Q: What does r2SCAN give for NaZr3N4 (R-3m)?
A: The density is 5.76 g/cm³, the energy above competing phases is 23 meV/atom, the cohesive energy is 6.33 eV/atom and the states at Fermi level is 0.17 per eV per atom.

Task: estimate the r2SCAN result for LuV₃₁C₃₁H (Cm).
Answer: density 6.11 g/cm³, energy above competing phases 87 meV/atom, cohesive energy 6.58 eV/atom and states at Fermi level 0.52 per eV per atom

Task: estimate the r2SCAN result for TiAs (P6₃/mmc).
Answer: volume 17.3 Å³ per atom

Q: What does r2SCAN+rVV10 give for TiSnWO₇ (P2₁/c)?
A: The density is 6.71 g/cm³ and the cohesive energy is 6.15 eV/atom.

Q: What does r2SCAN give for LaScSiS (Cmcm)?
A: The shear modulus is 50 GPa and the Young's modulus is 128 GPa.

Task: estimate the HSE06 result for N3S3F3 (R-3).
Answer: theoretical band gap 5.46 eV

Task: estimate the r2SCAN result for KIn3C2 (Pmmm).
Answer: magnetic moment 0.00 μB per atom

Task: estimate the r2SCAN+rVV10 result for K₂₈H₂₆O (Cm).
Answer: formation energy -0.35 eV per atom

Q: What does r2SCAN give for HgIr2Se4 (P2/m)?
A: The theoretical band gap is 0.00 eV.

Task: estimate the RPBE result for the (110) surface of Fe3Si (Fm-3m) (slab: large).
Answer: adsorption energy of COOH by RPBE -1.06 eV, adsorption energy of HCOO by RPBE -1.16 eV and adsorption energy of COOH less that of HCOO by RPBE 0.10 eV

Task: estimate the r2SCAN result for TiNiPd₂ (P4/mmm).
Answer: volume 13.7 Å³ per atom

Task: estimate the r2SCAN result for interstitial He in Lu₂ScSiC (Cmcm) (remark: in a cell of 40 atoms).
Answer: binding energy of one added He atom -1.40 eV and volume that one added He atom takes up 2.0 Å³

Q: What does HSE06 give for Ge3As2Te6 (Cm)?
A: The theoretical band gap is 0.32 eV.

Q: What does r2SCAN give for Rb₂NaPO₄ (P2₁3)?
A: The magnetic moment is 0.00 μB per atom.

Task: estimate the r2SCAN result for PbCdTeO6 (P-31c).
Answer: formation energy -1.05 eV per atom

Q: What does r2SCAN+rVV10 give for Pb₆Y₂HfSn₂Te₁₃ (P1̄)?
A: The bulk modulus is 33 GPa.